DFT results

baddeleyite-type hafnium dioxide, nitrogen–tantalum complex (NO–TaHf), on the O site with 4 Hf neighbours at a mean 2.20 Å, net spin 0 μB at charge 0 and 1 μB at charge -1
functional: DD-r2SCAN + one-dimensional multiphonon theory with HSE06 coupling
remark: from an extrapolated curve; near or past the s-wave limit, so it only shows fast capture; such values missed their lab check badly, and real capture can be far faster
direct multiphonon capture cross-section at 300 K (electron capture at charge 0): 4e-14 cm²

Al(CH3)3 on Al-terminated Al3Ta(110) with 8.6 preadsorbed CH3O per nm², 1.4 nm² cell
functional: optB88-vdW//rev-vdW-DF2
remark: the same calculation in rev-vdW-DF2 missed its lab check on clean surfaces; an adsorbed state may be short-lived; the layer has a lower arrangement that the search missed
adsorption energy (negative if bound): -0.62 eV

zinc-blende GaAs [F-43m], Si on As's site next to a vacancy of Ga, charge -1, spin 1/2, about Cs symmetry, nucleus: Ga with 4 As at 2.45 to 2.47 Å, 2.46 Å from the atom with the most spin
functional: DFT-HSE06
remark: this charge is never the stable one; the isotropic part lacks core polarization
principal ⁶⁹Ga hyperfine value (smallest in size): -42.6 MHz
principal ⁶⁹Ga hyperfine value (middle in size): -49.2 MHz
principal ⁶⁹Ga hyperfine value (largest in size): -52.6 MHz

pristine Mo(110), band of the symmetric Mo-C stretch of CH2 bonded to three Mo (mixed with the rock of CH2 bonded to three Mo; 2 modes per cell) at the reacting site after the step Me* → CH2* + H* (earlier: Me is adsorbed alone), 1.1 nm² cell
functional: r2SCAN+rVV10
remark: such values missed their lab check in r2SCAN+rVV10; the product may have lower forms
harmonic wavenumber of the band's lowest mode: 506 cm-1
harmonic wavenumber of the band's highest mode: 532 cm-1

an extra C atom in amorphous WN, in one cell, at the most stable site, with nearby atoms W 2.04, W 2.11, W 2.17, W 2.23, W 2.25, W 2.31 Å away, without zero-point energy
functional: DFT-r2SCAN
remark: not checked against measurements; a cell of the glass isn't fully settled; a most stable site has a host atom moved to another place, and a lower one may have been missed; a learned potential made the glass
solution energy at the most stable site (per atom, from diamond): -0.19 eV

aqueous conversion of [La(C2H4NO2)2(H2O)5]⁺ (capped square antiprismatic, singlet, ligand bound by 2 amine N and 2 carboxyl O) to [La(C2H4NO2)2(H2O)4]⁺ (dodecahedral, singlet, ligand bound by 2 amine N and 2 carboxyl O), balanced by liquid water; ligand, in any protonation state: glycinate
functional: r2SCAN-D4/SMD//B3LYP-D4 with no outer waters
remark: not checked against measurements
standard Gibbs energy change at 25 °C: 2.7 kJ/mol

H-terminated Ge(111) (one H per top Ge atom) with 6.4 H per nm² additionally adsorbed, reaction H(g) → H(surface), 1.25 nm² cell
functional: HSE06//r2SCAN+rVV10
remark: r2SCAN+rVV10 missed its lab check on metals; a rebuilt layer, which a real surface needn't reach
mean reaction energy (from zero up to this coverage): -2.07 eV

amorphous 1:2:1 indium-gallium-zinc oxide, In atom (neighbours O at 2.00, 2.07, 2.16, 2.18 and 2.46 Å; nearest metal Ga at 3.09 Å; 5.09 Å from the defect) at an O vacancy holding one H (charge 0; as H on metal; the missing O was bonded to 2 In and 1 Ga; nearest metals Ga at 2.0 Å, In at 2.1 Å, In at 2.2 Å, In at 3.2 Å and Zn at 3.3 Å)
functional: DFT-r2SCAN
remark: a learned potential made the glass; it may ionize in a larger cell; this form is never the stable one in HSE06
net s spin on the atom (in its PAW sphere): 0.004 electrons
net p spin on the atom (in its PAW sphere): 0.001 electrons
net d spin on the atom (in its PAW sphere): 0.001 electrons

amorphous 3:2:1 indium-gallium-zinc oxide, O atom (bonded to 2 In and 1 Ga; 2.57 Å from the defect) at an O vacancy with one H 2.4 Å away (charge -1; as H on metal; the missing O was bonded to 1 In, 1 Ga and 2 Zn; the metals nearest to the vacant site are In at 1.7 Å, In at 1.9 Å, Ga at 2.5 Å, In at 2.5 Å and In at 3.4 Å)
functional: LAK on r2SCAN geometries
remark: such values missed their lab check; a learned potential made the glass; it may ionize in a larger cell; metals trap two of the electrons, and in HSE06 such forms are almost never as stable as charge +1
quadrupole coupling C_Q of ¹⁷O: 4.96 MHz

Si4O5N2 on Si(001), Si atom (bonded to 1 H at 1.47 Å, 1 N at 1.71 Å and 2 Si at 2.33 to 2.35 Å; bonded to the added H; 1.2 Å into the Si from the interface) at interstitial H (charge -1; 0.1 Å into the amorphous Si4O5N2 from the interface) in a stack
functional: PBEsol ΔSCF on HSE06 geometries
remark: atoms' shifts narrowly missed their lab check; one small model of the interface; the frozen core made Si's shifts 12% too large in test molecules
core-level Si 2p binding-energy shift (relative to the same atom without the defect): -1.23 eV
initial-state part of the Si 2p shift (relative to the same atom without the defect): -1.25 eV
final-state (screening) part of the Si 2p shift (relative to the same atom without the defect): 0.02 eV

H interstitial near the Al2SiO5/GaN(0001) interface, 2.8 Å into the amorphous Al2SiO5 from interface 2, the N face, (000-1), of GaN against Al2SiO5, bonded to 1 O at charge +1, bonded to 1 Al at charge -1
functional: DFT-HSE06
remark: one site in one model; one charge is only metastable; its depth differs with its charge; this method missed its lab check; includes rebonding
mass-weighted displacement ΔQ between the charge states (+1/0): 14.6 amu^½ Å

single Mg adatom on a bare wurtzite ZnO (10-10) slab
functional: HSE06+D3(BJ)//r2SCAN+rVV10
remark: the same calculation in r2SCAN+rVV10 missed its lab check on metal adatoms; the adatom is metastable, as it's lower once it enters or rearranges the surface
adsorption energy from the free atom (negative if bound): -1.770 eV

M-phase (P21/c) ZrO2 (001) film with 6 layers of metal ions and vacuum on both sides, 2×1 cell, bare, doped with 1 La for Zr and 1 interstitial H per 54 Å² cell, dopants in the second cation layer
functional: PBEsol on r2SCAN+rVV10 geometries
remark: the same calculation in r2SCAN+rVV10 missed its lab check
segregation energy from the film's middle (negative if favorable): -0.879 eV per La

α-cristobalite SiO2(101) with 4.9 single silanols per nm², reaction Zr-O-H* + Ti(OMe)4 → Zr-O-Ti(OMe)3* + MeOH (next cycle's ligand exchange; following O-H* + ZrCl4 → O-ZrCl3* + HCl and then O-ZrCl3* + H2O → O-ZrCl2(OH)* + HCl and then O-ZrCl2(OH)* + H2O → O-ZrCl(OH)2* + HCl and then O-ZrCl(OH)2* + H2O → O-Zr(OH)3* + HCl; the grafted Zr is bonded to one O and one OH of the surface), 1.63 nm² cell
functional: transition-state theory on HSE06-D3(BJ)//r2SCAN+rVV10
remark: r2SCAN+rVV10 missed its lab check on barriers; the products lie above the transition state
log10 of the rate constant of crossing the barrier in s⁻¹ (from the adsorbed state, 100 °C): 3.2
log10 of the rate constant of crossing the barrier in s⁻¹ (from the adsorbed state, 200 °C): 5.3
log10 of the rate constant of crossing the barrier in s⁻¹ (from the adsorbed state, 300 °C): 6.7
log10 of the rate constant of crossing the barrier in s⁻¹ (from the adsorbed state, 400 °C): 7.7

pristine AlN(11-20), reaction SiH2Cl2(g) → SiH2Cl* + Cl* (dissociative adsorption; SiH2Cl goes to the N atom and Cl to the Al atom) at two bonded surface atoms (bare Al and bare N), 1.07 nm² cell
functional: r2SCAN+rVV10
remark: its k-points omit Γ, so the gap may be too wide
highest occupied level of the slab (before the step, relative to vacuum): -6.06 eV
lowest unoccupied level of the slab (before the step, relative to vacuum): -2.03 eV

β-gallia, beryllium–calcium complex (BeGa–CaGa), charge -1, spin 1/2, on the Ga site with 4 O at a mean 1.84 Å and the Ga site with 6 O at a mean 2.00 Å, about C1 symmetry, nucleus: O with 3 Ga at 1.84 to 1.95 Å, 2.76 Å from the atom with the most spin
functional: r2SCAN on HSE06 geometries
quadrupole coupling eQVzz/h of ¹⁷O: 6.70 MHz
net spin on the atom (in its Voronoi cell): 0.019 electrons

Pt(cyclo[CCHCHCHCH]) adsorbed on Pt(111)
functional: RPBE//rev-vdW-DF2
remark: the same calculation in rev-vdW-DF2 missed its lab check; an adsorbate's ring lies on the surface, and has nearly left its metal
formation energy (against Pt(s), CH4(g) and H2(g)): 7.50 eV

amorphous In-Ga oxide (In:Ga = 2:1), O atom (neighbours Ga at 1.91 Å (which has 5 O), In at 2.04 Å (5 O), In at 2.07 Å (5 O); 3.92 Å from the defect) at an O vacancy (charge +2; the missing O was bonded to 3 In and 1 Ga; nearest metals Ga at 1.8 Å, In at 2.1 Å, In at 2.1 Å, In at 2.6 Å and Ga at 3.8 Å)
functional: DFT-r2SCAN
remark: such values missed their lab check; a learned potential made the glass; includes a lasting rearrangement of the glass
quadrupole coupling C_Q of ¹⁷O: 5.09 MHz
field-gradient asymmetry η: 0.75

V_O defect in the interface region of a-HfO2 on a-SiO2, 0.8 Å into the amorphous SiO2 from interface 1
functional: DFT-r2SCAN
remark: one site in one model; a metastable level in HSE06; the same calculation in HSE06 missed its lab check
transition level above valence band of amorphous HfO2 (+1/0): 0.76 eV

B1 magnesia, titanium–hydrogen complex (Ti_Mg–H_i), in its lowest form at each charge
functional: DFT-HSE06
remark: not checked against measurements
lowest principal value of the elastic dipole (positive if it expands the crystal) (charge +1, Fermi level at the valence band top): 2.6 eV
middle principal value of the elastic dipole (positive if it expands the crystal) (charge +1, Fermi level at the valence band top): 7.1 eV
highest principal value of the elastic dipole (positive if it expands the crystal) (charge +1, Fermi level at the valence band top): 7.1 eV

cobalt disilicide [Fm-3m], fluorine interstitial (F_i), under 1 bar each of HF and H2, if no compound forms
functional: RPBE on rescaled r2SCAN geometries
remark: not checked against measurements
log10 of the solubility in F atoms per host atom (100 °C): -35.4
log10 of the solubility in F atoms per host atom (400 °C): -21.0
log10 of the solubility in F atoms per host atom (800 °C): -14.3

aqueous-phase Si-N cleavage by HF + HCl in Si(NH2)(OH)2-NH2 (SiN cluster model), 3 further explicit waters, etchant at 1 mol/L, its parts already together, associative path
functional: ωB97M-V/SMD//B3LYP-D4
remark: this method missed its lab check
electronic energy of the third intermediate relative to the separated reactants (adduct): -203.2 kJ/mol
electronic energy of the fourth transition state relative to the separated reactants (Si-N breaks): -145.0 kJ/mol
electronic energy of the product complex relative to the separated reactants: -244.5 kJ/mol

hafnium diboride [P6/mmm], Ni solute, rich limits set by the pure elements or spontaneous vacancies, ignoring other compounds
functional: optB86b-vdW on r2SCAN geometries
remark: the same calculation in r2SCAN missed its lab check; may not be converged with the cell's size; this route is in doubt
equilibrium activation energy of diffusion by Hf vacancies, from its most stable site (Hf-rich): 13.26 eV
equilibrium activation energy of diffusion by Hf vacancies, from its most stable site (B-rich): 6.11 eV

an In vacancy near the interface of Al2O3 on In0.5Ga0.5As(110), 7.0 Å into the In0.5Ga0.5As from interface 2, the lower (110) face of In0.5Ga0.5As against Al2O3, at a site bonded to 4 As
functional: DFT-HSE06
remark: one site in one model; the defect moves or rebonds away from this site; this method missed its lab check
isotropic Ga-69 hyperfine coupling of the atom with the most spin (charge state +2): 1714.0 MHz

TiAlN2 [I4_1/amd], magnesium interstitial (Mg_i), an ordered alloy
functional: PBEsol on r2SCAN geometries
remark: not checked against measurements; a lower, disordered structure isn't counted; it pushes an atom of Al off its site
solution energy (against bulk Mg): 8.46 eV

cation-codoped polar orthorhombic HfO2 containing La (6.25% of cation sites) and V (6.25% of cation sites), stress-free, one quasi-random Hf28La2V2O64 cell, single domain, axis 1 the long one and 3 along the polarization as counted from fluorite
functional: DFT-HSE06
remark: not checked against measurements
elastic constant C11: 256 GPa
elastic constant C22: 355 GPa
elastic constant C33: 378 GPa
elastic constant C23: 125 GPa
elastic constant C13: 79 GPa
elastic constant C12: 96 GPa

the reactant complex of the gas-phase protolysis Ir(acac)(cod) + CH3CH(CH3)OH → Ir(CH3CH(CH3)O)(cod) + Hacac, singlet; Hacac: acetylacetone (enol), acac: acetylacetonate, cod: 1,5-cyclooctadiene
functional: PBE0-D3(BJ)//ωB97X-D3(BJ)
remark: not checked against measurements
enthalpy at 298 K relative to the separated reactants: -31.8 kJ/mol

bare W(110) surface, Si atom (bonded to 2 Cl, and to 4 W of the surface) of intact adsorbed SiH2Cl2, coverage 0.88 per nm²
functional: r2SCAN ΔSCF on r2SCAN+rVV10 geometries
remark: its lab check passed, but had no case like this; at best metastable, as a reacted form is lower
core-level Si 2p3/2 binding energy (from the Fermi level, calibrated to one measured line): 101.10 eV

atomic Co incorporated interstitially in a-C:H ([H] = 36 at.%), charge 0, mean over cells
functional: DFT-r2SCAN
remark: the glass is a bond-switching model
Bader charge of Co (at the transition state of migration): 0.61 e
net spin moment (at the transition state of migration): 1 μB
distance from Co to its nearest atom (at the transition state of migration): 1.73 Å
strain energy of the glass (at the transition state of migration): 2.71 eV

bare Pd(111) surface, surface Pd atom (bonded to 9 Pd, and to C of the adsorbate; 0.1 Å above the adsorbate-free surface's top heavy atom) beside reacted MgCp2 (split into C5H5Mg (on Pd) and C5H5 (on Pd)), coverage 0.95 per nm²
functional: PBEsol ΔSCF on r2SCAN+rVV10 geometries
remark: its lab check passed, but had no case like this; other products may be lower
core-level Pd 3d5/2 binding energy (from the Fermi level, calibrated to one measured line): 335.60 eV
core-level Pd 3d5/2 binding-energy shift (relative to the substrate's own line): 0.52 eV

OH-terminated amorphous InGaZnO4 (6.9 OH nm⁻²), band of the bend of OH bonded to In and Zr (the higher in wavenumber of 2 such; one mode per cell) at the reacting site before the step O-ZrCl3* + H2O → O-ZrCl2(OH)* + HCl (earlier: ZrCl4 binds at O-H and loses Cl as HCl), 1.2 nm² cell
functional: DFT-PBEsol
remark: such values missed their lab check in r2SCAN+rVV10; one small patch, and a learned potential made the glass; other bonds also changed, which the equation doesn't show
harmonic wavenumber: 1256 cm-1

β-Si3N4(0001) with 6.0 Si-H and 6.0 NH per nm², one impact of a neutral 25 eV Ar atom, incident along the normal, on a line that passes 0.10 Å from H 0.6 Å above the top and 0.53 Å from N 0.2 Å below the top, slab at 0 K
functional: RPBE molecular dynamics
remark: not checked against measurements; one trajectory, not a mean
number of the slab's bonds left broken: 0.00